Calculated properties

| formula | system | functional | remark | thermodynamic threshold (T = 0 K) [eV] |
|---|---|---|---|---|
| electron-induced loss of a singly charged iodine cation from gas-phase GeCl2I leaving neutral GeCl2 and 2 free electrons | - | B2GP-PLYP-D3(BJ)//ωB97X-D3(BJ) | not checked against measurements | 11.10 |
| electron-induced loss of a singly charged hydrogen cation from gas-phase NH2OH leaving neutral H2NO and 2 free electrons | parent molecule: hydroxylamine | PBE0-D3(BJ)//ωB97X-D3(BJ) | - | 16.59 |
| gas-phase dissociative ionization e⁻ + TiCpCl → TiCl + Cp⁺ + 2 e⁻ | - | B2GP-PLYP-D3(BJ)//ωB97X-D3(BJ) | not checked against measurements | 12.90 |
| the gas-phase dissociative ionization e⁻ + MoCpH2 → MoCpH⁺ + H + 2 e⁻ | - | PBE0-D3(BJ)//ωB97X-D3(BJ) | not checked against measurements | 8.98 |